DFT-HSE06 predicts that Ti adsorbed on free-standing single-layer 2H-WS<sub>2</sub> with 2% biaxial compressive strain (remark: the same atoms are lower as another defect; not checked against measurements) has a binding energy of the free neutral atom to the sheet (positive if bound) of 1.19 eV.

rev-vdW-DF2 predicts that an adatom of Au on free-standing monolayer WSe2 (2H) under 4% biaxial tension (remark: its spin or shape changed in this method; not checked against measurements) has a binding energy of the free neutral atom to the sheet (positive if bound) of 0.89 eV.